{"formula": "wurtzite ZnS doped with 33.3% Mg on the cation sites", "case": "stress-free, single Zn32Mg16S48 special quasirandom structure, collective polarization reversal through the hexagonal-BN-like intermediate", "xc": "HSE06 on r2SCAN+rVV10 geometries", "remark": "not checked against measurements", "barrier height for polarization switching [meV per formula unit]": 251.0}
{"formula": "layer-doped Pca21 HfO2 (La cation fraction 12.5%, adjacent cation planes parallel to the ab plane filled in succession, charge compensated by vacancies on 3.12% of the O sublattice)", "case": "mechanically free, Hf28La4O62 cell, lowest of the unconstrained pathways found for reversing the polarization of 32 formula units", "xc": "PBEsol", "remark": "not checked against measurements; the polar phase is strongly distorted", "barrier height for polarization switching [meV per formula unit]": 94.4}
{"formula": "wurtzite ZnO with Li on 4.17% of the cation sites and B on 4.17% of the cation sites", "case": "stress-free, one quasi-random Zn44Li2B2O48 cell, uniform polarization reversal through the layered hexagonal structure", "xc": "PBEsol", "remark": "not checked against measurements", "barrier height for polarization switching [meV per formula unit]": 132.5, "ΔE(reversed − initial), same dopant site occupancy [meV per formula unit]": -1.8, "spontaneous polarisation along c, taken as half the switched charge [μC/cm²]": 88.0}
{"formula": "wz-AlN containing Mg and Hf at overall cation-site fractions of 12.5% and 12.5%, with the dopants arranged in unbroken columns along [0001]", "case": "mechanically free, Al36Mg6Hf6N48 cell, lowest of the unconstrained pathways found for reversing the polarization of 48 formula units", "xc": "PBEsol", "remark": "not checked against measurements", "barrier height for polarization switching [meV per formula unit]": 71.3}
{"formula": "wurtzite ZnO with Sn on 2.08% of the cation sites and compensating vacancies on 2.08% of the cation sites", "case": "stress-free, one quasi-random Zn46SnO48 cell, uniform polarization reversal through the layered hexagonal structure", "xc": "LDA", "remark": "not checked against measurements", "barrier height for polarization switching [meV per formula unit]": 92.1, "ΔE(reversed − initial), same dopant site occupancy [meV per formula unit]": 0.0, "spontaneous polarisation along c, taken as half the switched charge [μC/cm²]": 83.7}
{"formula": "Mg/Si co-substituted wurtzite GaN with cation-site fractions of 8.33% Mg and 8.33% Si", "case": "(0001) film, in-plane biaxial strain +2%, a single quasi-random Ga40Mg4Si4N48 configuration, best (lowest) unconstrained path found for reversing P in 48 f.u.", "xc": "PBEsol", "remark": "not checked against measurements", "barrier height for polarization switching [meV per formula unit]": 91.7}
{"formula": "wurtzite AlN with hafnium substituted on 6.25% of cation sites and a compensating cation-vacancy concentration of 2.08% of cation sites", "case": "(0001) layer under equibiaxial strain of 0%, one Al44Hf3N48 special quasi-random cell, domain-wall-free polarity inversion through the h-BN-like layered structure", "xc": "r2SCAN", "remark": "not checked against measurements", "barrier height for polarization switching [meV per formula unit]": 358.3, "ΔE(reversed − initial), same dopant site occupancy [meV per formula unit]": 2.5, "spontaneous polarisation along c, taken as half the switched charge [μC/cm²]": 128.2}
{"formula": "Pca2₁ HfO2 with 6.25% Y on cation sites, compensated by vacancies on 1.56% of O sites", "case": "(001) film, -2% biaxial strain, Hf30Y2O63 SQS cell, homogeneous polarization switching with polar and spacer layers interchanged", "xc": "r2SCAN+rVV10", "remark": "not checked against measurements", "barrier height for polarization switching [meV per formula unit]": 70.3, "ΔE(reversed − initial), same dopant site occupancy [meV per formula unit]": 22.9, "spontaneous polarisation along c, taken as half the switched charge [μC/cm²]": 55.1}
{"formula": "vacancy-compensated, anion-doped Pca2₁ ZrO2 with N on 3.12% of anion sites and 1.56% of O sites empty", "case": "(001)-oriented film under 0% in-plane biaxial strain, Zr32O61N2 cell, homogeneous polarization reversal in which the polar layers become spacers and the spacers become polar", "xc": "LDA", "remark": "not checked against measurements", "barrier height for polarization switching [meV per formula unit]": 49.8, "ΔE(reversed − initial), same dopant site occupancy [meV per formula unit]": 35.9, "spontaneous polarisation along c, taken as half the switched charge [μC/cm²]": 53.1}
{"formula": "wurtzite Zn0.67Mg0.33O with scandium substituted on 8.33% of cation sites and a compensating cation-vacancy concentration of 4.17% of cation sites", "case": "stress-free, single Zn26Mg16Sc4O48 special quasirandom structure, collective polarization reversal through the hexagonal-BN-like intermediate", "xc": "HSE06 on r2SCAN+rVV10 geometries", "remark": "not checked against measurements", "barrier height for polarization switching [meV per formula unit]": 16.6}
{"formula": "wurtzite GaN with Be on 4.17% of the cation sites and Zr on 4.17% of the cation sites", "case": "stress-free, one quasi-random Ga44Be2Zr2N48 cell, lowest unconstrained path found for polarization reversal in 48 formula units", "xc": "PBEsol", "remark": "not checked against measurements", "barrier height for polarization switching [meV per formula unit]": 106.6}
{"formula": "wurtzite Al0.67Sc0.33N with Y on 16.7% of the cation sites", "case": "(0001) film at -3% biaxial strain, one quasi-random Al24Sc16Y8N48 cell, lowest unconstrained path found for polarization reversal in 48 formula units", "xc": "r2SCAN+rVV10", "remark": "not checked against measurements", "barrier height for polarization switching [meV per formula unit]": 57.8}
{"formula": "Mg/Ti co-substituted wurtzite AlN with cation-site fractions of 16.7% Mg and 16.7% Ti", "case": "(0001) film, in-plane biaxial strain +3%, a single quasi-random Al32Mg8Ti8N48 configuration, best (lowest) unconstrained path found for reversing P in 48 f.u.", "xc": "HSE06 on r2SCAN+rVV10 geometries", "remark": "not checked against measurements", "barrier height for polarization switching [meV per formula unit]": 54.5}
{"formula": "wurtzite ZnO with Na on 4.17% of the cation sites and compensating vacancies on 2.08% of the O sites", "case": "stress-free, one quasi-random Zn46Na2O47 cell, lowest unconstrained path found for polarization reversal in 48 formula units", "xc": "r2SCAN", "remark": "not checked against measurements", "barrier height for polarization switching [meV per formula unit]": 50.7}
{"formula": "ZrO2 in space group Pca2₁ (No. 29)", "case": "(101) film, ε_biax = -1%, homogeneous ferroelectric switching, layer-swapping path (polar to spacer, spacer to polar)", "xc": "PBEsol", "remark": "not checked against measurements; another path to the same state is lower", "barrier height for polarization switching [meV per formula unit]": 56.9}
{"formula": "polar Pca2₁ phase of HfO2 with 6.25 cat.% Y and 3.12 cat.% Mo", "case": "σ = 0, Hf29Y2MoO64 SQS (one configuration), homogeneous P reversal through Pbcm, O anions traversing the metal planes", "xc": "r2SCAN", "remark": "not checked against measurements", "barrier height for polarization switching [meV per formula unit]": 172.8, "ΔE(reversed − initial), same dopant site occupancy [meV per formula unit]": 2.1, "spontaneous polarisation along c, taken as half the switched charge [μC/cm²]": 69.5}
{"formula": "polar orthorhombic (Pca21) Hf0.5Zr0.5O2 with Y on 6.25% of the cation sites and H on 3.12% of the anion sites", "case": "stress-free, one quasi-random Hf15Zr15Y2O62H2 cell, uniform polarization reversal through the tetragonal structure", "xc": "PBEsol", "remark": "not checked against measurements", "barrier height for polarization switching [meV per formula unit]": 54.1, "ΔE(reversed − initial), same dopant site occupancy [meV per formula unit]": 18.2, "spontaneous polarisation along c, taken as half the switched charge [μC/cm²]": 50.3}
{"formula": "Ca/Sn co-substituted wurtzite GaN with cation-site fractions of 25% Ca and 25% Sn", "case": "stress-free, single Ga24Ca12Sn12N48 special quasirandom structure, collective polarization reversal through the hexagonal-BN-like intermediate", "xc": "LDA", "remark": "not checked against measurements", "barrier height for polarization switching [meV per formula unit]": 213.8, "ΔE(reversed − initial), same dopant site occupancy [meV per formula unit]": 1.3}
{"formula": "wurtzite BeO doped with 4.17% Zn on the cation sites", "case": "stress-free, single Be46Zn2O48 special quasirandom structure, collective polarization reversal through the hexagonal-BN-like intermediate", "xc": "r2SCAN", "remark": "not checked against measurements", "barrier height for polarization switching [meV per formula unit]": 264.7, "ΔE(reversed − initial), same dopant site occupancy [meV per formula unit]": 0.0}
{"formula": "Pca2₁ HfO2 with 6.25% Er on cation sites, compensated by vacancies on 1.56% of O sites", "case": "(001) film, +2% biaxial strain, Hf30Er2O63 SQS cell, homogeneous polarization switching via the tetragonal phase", "xc": "r2SCAN+rVV10", "remark": "not checked against measurements; the tetragonal structure is no minimum here, so the path may pass by others", "barrier height for polarization switching [meV per formula unit]": 58.8, "ΔE(reversed − initial), same dopant site occupancy [meV per formula unit]": 14.2, "spontaneous polarisation along c, taken as half the switched charge [μC/cm²]": 42.6}
{"formula": "polar orthorhombic (Pca21) Hf0.75Zr0.25O2 with La on 6.25% of the cation sites and compensating vacancies on 1.56% of the O sites", "case": "stress-free, one quasi-random Hf23Zr7La2O63 cell, lowest unconstrained path found for polarization reversal in 32 formula units", "xc": "HSE06 on r2SCAN+rVV10 geometries", "remark": "not checked against measurements", "barrier height for polarization switching [meV per formula unit]": 54.2}
{"formula": "Y,H-codoped polar orthorhombic HfO2 (Pca2₁) with Y on 6.25% of cation sites and H on 3.12% of anion sites", "case": "cell relaxed to zero stress, single Hf30Y2O62H2 SQS, all units switched together via the tetragonal structure", "xc": "PBEsol", "remark": "not checked against measurements", "barrier height for polarization switching [meV per formula unit]": 72.7, "ΔE(reversed − initial), same dopant site occupancy [meV per formula unit]": 17.8, "spontaneous polarisation along c, taken as half the switched charge [μC/cm²]": 50.3}
{"formula": "wurtzite GaN with Mg on 8.33% of the cation sites and Ta on 4.17% of the cation sites", "case": "stress-free, one quasi-random Ga42Mg4Ta2N48 cell, lowest unconstrained path found for polarization reversal in 48 formula units", "xc": "HSE06 on r2SCAN+rVV10 geometries", "remark": "not checked against measurements", "barrier height for polarization switching [meV per formula unit]": 102.0}
{"formula": "wurtzite-phase Al0.75Sc0.25N in which 2.08% vacancies on the cation sublattice are compensated by 2.08% vacancies on the nitrogen sublattice", "case": "unstressed, one Al35Sc12N47 SQS, +P to −P along the lowest unconstrained path located, 48 f.u. switched", "xc": "HSE06 on r2SCAN+rVV10 geometries", "remark": "not checked against measurements", "barrier height for polarization switching [meV per formula unit]": 52.5}